DFT results

Crystal & Symmetry & Case & Theory & Remark & Result \\
\hline
thortveitite-type cadmium pyroarsenate & #12 & +1.5% biaxial strain in the (001) plane & PET-MAD-S 1.6 (machine-learned potential) & - & energy relative to the unstrained structure 2.151 meV per atom; average in-plane stress (tensile positive) 1.659 GPa \\
MoWCo4 & #216 & - & DFT-PBEsol & doubtful & net spin moment 0.26 μB/atom \\
Fe9PtPd2 & #123 & - & DFT-PBEsol & - & formation energy from the elements 0.05 eV per atom \\
ScInN2 & P3m1 & +2.4% biaxial strain in the (0001) plane & DFT-PBE & - & unit cell dimension a 3.651 Å; lattice parameter c 5.382 Å; density 5.020 g/cm^3; average nearest-neighbor distance 2.144 Å; d_min(Sc–first shell) 2.114 Å; distance from Sc to its farthest first-shell neighbor 2.155 Å \\